With DFT (r2SCAN), we obtain for intermetallic V₇Zn (R3̄m) a volume of 13.4 Å³/atom.
Calculations on intermetallic CaRh₂Al₁₀ (Cmcm) with DFT (r2SCAN) yield an interband ε2 (0.5 eV) of 52, an interband ε2 (0.75 eV) of 45, an interband ε2 (1 eV) of 41, an interband ε2 (1.25 eV) of 39, an interband ε2 (1.5 eV) of 36 and an interband ε2 (2 eV) of 38.
With DFT (r2SCAN), we obtain for intermetallic LaScPt (P4/nmm) an interband ε2 (3 eV) of 8.8 and an interband ε2 (5 eV) of 9.7.
Calculations on intermetallic SrAg₆Al₆ (Immm) with DFT (r2SCAN) yield a width of hyperbolic range of 0.00 eV and a mean interband ε2 from 800 to 2500 nm of 59.
Calculations on Tl₂TeI₆ (P2₁/c) with r2SCAN+rVV10 yield an electrons per atom (filled shells, Tl 6s) of 2.0, a band centre from the valence band top (filled shells, Tl 6s) of -3.90 eV, an electrons per atom (filled shells, Tl 6p) of 1.0, an electrons per atom (filled shells, Te 5s) of 2.0, a band centre from the valence band top (filled shells, Te 5s) of -11.42 eV and an electrons per atom (filled shells, Te 5p) of 3.2.
With r2SCAN+rVV10, we obtain for UTl₂GeS₄ (P2/m) a volume of 25.3 Å³/atom.
With DFT (r2SCAN), we obtain for intermetallic Au₇Zn₃ (C2/m) a bulk modulus of 138 GPa.
With DFT (r2SCAN), we obtain for scandium titanium tin nitride (ScTi₂SnN) (P4/mmm) a states at Fermi level with spin-orbit coupling of 0.77 per eV per atom.
Calculations on intermetallic Sr₂MgIr₃Sn₄ (P4̄m2) with DFT (r2SCAN) yield a width of hyperbolic range of 0.00 eV and a mean interband ε2 from 800 to 2500 nm of 38.
Calculations on gallium neptunium bromide (GaNpBr₄) (Imma) with r2SCAN+rVV10 shifted to the HSE06 gap yield an onset of direct absorption at 1 per μm of 3.17 eV, a computed onset above band gap of 0.20 eV, an onset of direct absorption at 10 per μm of 3.25 eV, a direct absorption at 589 nm of 0.00 per μm and an efficiency of an ideal solar cell 0.5 μm thick by direct absorption of 3.0 %.
With DFT (r2SCAN), we obtain for intermetallic Mg₂Ag₅Ga₄ (Immm) a reflectance (450 nm) of 68 %, a reflectance (550 nm) of 68 %, a reflectance (633 nm) of 67 % and a reflectance (650 nm) of 67 %.
Calculations on Tl₅BrCl₄ (R3̄m) with r2SCAN+rVV10 yield a hole mass (in the ab plane) of 0.47 m_e and a hole mass (along c) of 0.49 m_e.
With DFT (r2SCAN), we obtain for rubidium disilicate (Rb₂Si₂O₅) (C2/c) a computed band gap of 4.76 eV.
With r2SCAN+rVV10, we obtain for cesium samarium cadmium telluride (CsSmCdTe₃) (Cmcm) a hole mass (along a) of 0.21 m_e, a hole mass (along c) of 1.3 m_e and a hole mass (along b) of 2.0 m_e.
Calculations on intermetallic Na₂AuBi (Cmcm) with r2SCAN+rVV10 yield a shear modulus of 14.3 GPa, a Young's modulus of 36.7 GPa, a Poisson ratio of 0.28, a density of 7.21 g/cm³, a hydrostatic bulk modulus of 27.8 GPa and a universal anisotropy index of 1.7.
Calculations on cesium cobalt protactinium oxide (CsCo₂PaO₆) (Cmcm) with r2SCAN+U yield an electrons per atom (filled shells, Cs 5p) of 5.9, a band centre from the valence band top (filled shells, Cs 5p) of -6.93 eV, an electrons per atom (filled shells, Co 3d) of 6.8, a band centre from the valence band top (filled shells, Co 3d) of -4.12 eV, an electrons per atom (filled shells, Pa 6d) of 1.6 and a band centre from the valence band top (filled shells, Pa 6d) of -3.06 eV.
With DFT (r2SCAN), we obtain for intermetallic TiFePd₁₄ (P4/mmm) a magnetic moment of 0.33 μB/atom.
With r2SCAN+rVV10, we obtain for rock-salt cesium chloride (Fm3̄m) an energy above hull of 39 meV/atom, a cohesive energy of 3.35 eV/atom and a density of 3.37 g/cm³. In the lab, CsCl (Fm-3m) shows a density of 3.23 g/cm³ (halite type, high-temperature phase). In the lab, CsCl (Pm-3m) shows a cohesive energy of 649 kJ/mol (enthalpy of atomization).
Calculations on walstromite (Ca₂BaSi₃O₉) with DFT (r2SCAN) yield a field gradient Vzz (Ba) of 15.5 ×10²¹ V/m², a field gradient's asymmetry (Ba) of 0.85, a quadrupole coupling size (Ba) of 88.6 MHz and a highest NQR line (Ba) of 49.3 MHz.
Calculations on intermetallic ZrCoNi (Imma) with DFT (r2SCAN) yield a shear modulus of 70.6 GPa, a Young's modulus of 185 GPa, a Poisson ratio of 0.31, a density of 8.36 g/cm³, a hydrostatic bulk modulus of 164 GPa and a universal anisotropy index of 0.21.
With DFT (r2SCAN), we obtain for intermetallic La₂Zn₁₅Al₂ (R3̄m) a nearest neighbours (Zn–Zn) of 2.58 Å, a nearest neighbours (Al–Al) of 2.61 Å and a nearest neighbours (La–Al) of 3.14 Å.
With DFT (r2SCAN), we obtain for barium calcium gold phosphide (BaCaAu₂P₂) (P3̄m1) an absorption of a small sphere in water (400 to 700 nm) of 11 μm²/μm³ and an absorption of a small sphere in water (700 to 1350 nm) of 3.3 μm²/μm³.
Calculations on Rb₂SiH₂F₄ (C2/m) with hybrid DFT (HSE06) yield a computed band gap of 7.97 eV.
Calculations on intermetallic Sc₂HfAg (P4/mmm) with DFT (r2SCAN) yield a mean Bader charge (Sc) of 1.28 e, a mean Bader charge (Hf) of -1.17 e and a mean Bader charge (Ag) of -1.38 e.